With DFT (r2SCAN), we obtain for Ru5Si3 (space group Pbam) (evaluated at temperature T = 300 K) an ω at 50% κph accumulation of 67 1/cm and an ω at 90% κph accumulation of 176 1/cm.
Calculations on chalcopyrite magnesium silicon arsenide with DFT (r2SCAN) yield a highest phonon frequency ω_max of 426 1/cm, a highest long-wavelength LO phonon frequency ωLO of 415 1/cm, an average phonon wavenumber of 229 1/cm, a Debye temperature ΘD based on the mean phonon frequency ⟨ω⟩ of 438 K, a largest phonon band gap of 56 1/cm and a vibrational energy at 0 K of 42.5 meV per atom.
With r2SCAN+rVV10, we obtain for Ag2BaS3SeSn (space group P1) (remark: without LO-TO splitting) a top zone-centre optical mode of 349 1/cm.
With DFT (r2SCAN), we obtain for YbGa4 (space group C2/m) a per cent change in a-axis length for a unit-cell volume change of 1 per cent of 0.37, an axial strain εb (%) at a volume strain of 1% of 0.35 and a percentage change in lattice constant c for a volume change of 1% of 0.32.